Formula, Space group, System, Functional, Substitutional energy [eV]
Nb₄SnC₂P, "P6̄m2, No. 187", "Al-on-Sn substitution, 1-in-4 replacement", r²SCAN, -0.26